Simulation summary

[r²SCAN] stannite Cu2ZnGeS4 (space group I-42m), Nb substituting for Ge, 1 in 5: net spin moment of the cell = 1 μB, largest spin moment on one atom = 0.646 μB
[HSE06] CrPd14Te (space group P4/mmm), neutral Te-on-Pd antisite (site 3 of 5), 32-atom cell (remark: doubtful): net spin moment of the cell = 8.219 μB
[LDA] CaY2ZrO6 (space group R3), Cd substituting for Y (site 2 of 2), 1 in 8: net spin moment of the cell = 1 μB, largest spin moment on one atom = 0.156 μB
[r²SCAN] gamma-nickel(II) orthosilicate, Sn_Ni, 1 in every 8 substituted: net spin moment of the cell = 14 μB, largest spin moment on one atom = 1.693 μB
[r²SCAN] In7AlP6As2 (space group R3m), neutral In vacancy (site 6 of 7), 48-atom cell (remark: doubtful: the moment doesn't fit the electron count, so bands are partly filled on this k-mesh): net spin moment of the cell = 0.556 μB, largest spin moment on one atom = 0.108 μB
[PBEsol] tetragonal MnCu₂SiS₄ (space group I-42m, No. 121), neutral V_Mn, 32-atom supercell: net spin moment of the cell = 13 μB, largest spin moment on one atom = 4.004 μB
[r²SCAN] cubic Fe₂HfGe (space group Fm-3m, No. 225), neutral V_Ge, 32-atom supercell (remark: doubtful: the moment doesn't fit the electron count, so bands are partly filled on this k-mesh): net spin moment of the cell = 26.47 μB, largest spin moment on one atom = 2.570 μB
[r2SCAN+D3(BJ)] monoclinic Sn₂BaO₃ (space group C2/c, No. 15), As_O (site 2 of 2), 1 in every 18 substituted: net spin moment of the cell = 1 μB, largest spin moment on one atom = 0.231 μB
[PBEsol] trigonal W₂NaRb₃O₈ (space group P-3m1, No. 164), substitutional vanadium impurity at the tungsten site, 1 in every 6 substituted: net spin moment of the cell = 1 μB, largest spin moment on one atom = 0.343 μB
[HSE06] tetragonal nickel aluminum oxide (space group I4₁/amd, No. 141), Cr_Al, 1 in every 8 substituted: net spin moment of the cell = 11 μB, largest spin moment on one atom = 2.641 μB
[PBEsol] orthorhombic In₆NP₅ (space group Pmm2, No. 25), Fe_In (site 4 of 4), 1 in every 12 substituted (remark: doubtful: the moment doesn't fit the electron count, so bands are partly filled on this k-mesh): net spin moment of the cell = 2.776 μB, largest spin moment on one atom = 2.059 μB
[r²SCAN] rhombohedral OsBaF₆ (space group R-3m, No. 166), Ca_Ba, 1 in every 4 substituted: net spin moment of the cell = 8 μB, largest spin moment on one atom = 1.208 μB
[HSE06] Mn4GeS8 (space group R-3m), neutral S vacancy (3-fold site), 26-atom cell: net spin moment of the cell = 30.07 μB, largest spin moment on one atom = 4.365 μB
[r²SCAN] BaZrO3 (space group I4/mcm), C substituting for O (6-fold site), 1 in 24: net spin moment of the cell = 2 μB
[LDA] cubic AlCoBe₄ (space group F-43m, No. 216), Pd_Co, 1 in every 8 substituted (remark: doubtful): net spin moment of the cell = 0.000 μB, largest spin moment on one atom = 0.000 μB
[r²SCAN] monoclinic SrSe₂ (space group C2/c, No. 15), P_Se, 1 in every 16 substituted: net spin moment of the cell = 1 μB, largest spin moment on one atom = 0.310 μB